bare W(110) surface, MoCl5 adsorbed on a full inhibitor layer of trimethylamine (bound by NMe3 → C3H8N* + ½ H2; 3.4 per nm²), less one molecule per cell,, 1.48 nm² cell by r2SCAN+rVV10 => closest Cl···W contact, Cl of the molecule to W of the surface 2.39 Å, closest Mo···W contact, Mo of the molecule to W of the surface 2.59 Å, vertical position of the precursor's Mo atom relative to the topmost non-hydrogen atom of the unperturbed layer, positive above -0.8 Å, net charge of the adsorbed molecule by Bader charge analysis -1.85 e